Within HSE06, V_O containing one H in amorphous In_3Ga_1Zn_1O_x (n = 21 electron-trap sites, E$_{F}$ = E$_{CBM}$) (remark: a learned potential made the glass; not checked against measurements) is found to have a proportion of sites with a stable charge of +1 of 100 %.